Measurements on NaNO3 (R-3c) find a formation enthalpy of -467.9 kJ/mol (298 K). We ran PBEsol+D3(BJ) on nitratine (NaNO3) [R-3c] and found that its E_form is -1.2 eV atom⁻¹.
We ran r2SCAN on HfPtGa2 [Cmcm] and found that its E_form is -0.8 eV atom⁻¹.
When Mg3Rh2Au [Cmmm] is calculated with OFR2 (remark: doubtful: it includes the strain energy of another functional's geometry), the E_form is -0.5 eV atom⁻¹.
We ran AM05 on Cs2Rb3AgO2Te [Pmm2] (remark: doubtful: it includes the strain energy of another functional's geometry) and found that its E_form is -0.9 eV atom⁻¹.
When RbAgAlF6 [C2] is calculated with r2SCAN+SOC, the E_form is -2.8 eV atom⁻¹.
We ran PBEsol on BaPbC4N4S4 [C2] and found that its E_form is -0.2 eV atom⁻¹.
We ran PBEsol on B5N4Sb [Imm2] and found that its E_form is -0.4 eV atom⁻¹.
When Mg2CdZnTe4 [Pmm2] is calculated with HSE06, the E_form is -0.8 eV atom⁻¹.
When Mg3Hg2ZnS6 [P3m1] is calculated with LDA, the E_form is -1.0 eV atom⁻¹.
We ran OFR2 on Rh2PtNiAl4 [R-3m] and found that its E_form is -0.9 eV atom⁻¹.
When CrVCoSi [F-43m] is calculated with PBEsol, the E_form is -0.4 eV atom⁻¹.
We ran r2SCAN+rVV10 on ZrRuI6 [P31m] and found that its E_form is -1.0 eV atom⁻¹.